Simulation summary

Within HSE06, the Fe_Ga–V_N pair in wurtzite GaN (space group P6_3mc) (charge +3, spin 5/2, about C3v symmetry, nucleus: Ga with 4 N at 1.93 to 2.08 Å, 4.41 Å from the atom with the most spin) (remark: the isotropic part lacks core polarization) is found to have a smallest-magnitude principal value of the ⁶⁹Ga hyperfine tensor of 7.03 MHz, a ⁶⁹Ga A-tensor eigenvalue of intermediate magnitude of 7.03 MHz and a ⁶⁹Ga A-tensor eigenvalue of largest magnitude of 13.2 MHz.
Within HSE06, Mn_Ga in monoclinic Ga2O3 (charge 0, spin 2, on the Ga site with 6 O at a mean 2.00 Å, about C1 symmetry, nucleus: Ga with 4 O at 1.81 to 1.87 Å, 3.35 Å from the atom with the most spin) (remark: the isotropic part lacks core polarization) is found to have a smallest-magnitude principal value of the ⁶⁹Ga hyperfine tensor of 6.06 MHz, a ⁶⁹Ga A-tensor eigenvalue of intermediate magnitude of 6.88 MHz and a ⁶⁹Ga A-tensor eigenvalue of largest magnitude of 8.17 MHz.
Within HSE06, Al on Ga's site next to interstitial F in InGaZnO4 (space group P2/m) (Ga and Zn ordered in rows, charge 0, spin 1/2, about C1 symmetry, nucleus: Ga with 5 O at 1.87 to 2.14 Å, 3.44 Å from the atom with the most spin) (remark: the isotropic part lacks core polarization) is found to have a smallest-magnitude principal value of the ⁶⁹Ga hyperfine tensor of -31.3 MHz, a ⁶⁹Ga A-tensor eigenvalue of intermediate magnitude of -33.2 MHz and a ⁶⁹Ga A-tensor eigenvalue of largest magnitude of -34.5 MHz.